DFT (PBEsol) gives ordered BeAl0.5Ga0.5SiN3 in P1, #1 a harmonic mean of the directional hole effective masses of 0.820 m_0.